Computed values

r2SCAN meta-GGA gives BaPbSi3O9 [P-6c2] a shortest Si–O distance of 1.61 angstrom, a shortest Pb–O distance of 2.14 angstrom and a shortest Ba–O distance of 2.75 angstrom.